We ran HSE06 hybrid DFT on a Ga–vacancy defect pair (Ga_Ge–V_O) in rutile GeO₂ (lowest-energy configuration for each charge state) (remark: not checked against measurements) and found that its ΔEf (q = -1, EF = E_VBM) at a hydrostatic volume change ΔV/V0 = -1.5% is 89 meV, its ΔEf (q = -1, EF = E_VBM) at a hydrostatic volume change ΔV/V0 = +1.5% is -102 meV, its strain-induced shift in formation energy under -2% in-plane biaxial strain on (001), q = -1, EF = E_VBM is 267 meV, its strain-induced shift in formation energy under +2% in-plane biaxial strain on (001), q = -1, EF = E_VBM is -315 meV, its strain-induced shift in formation energy for charge state q = -1 with EF at the valence band maximum, uniaxial stress along [100], ε = -1% is 45 meV and its strain-induced shift in formation energy for charge state q = -1 with EF at the valence band maximum, uniaxial stress along [100], ε = +1% is -37 meV.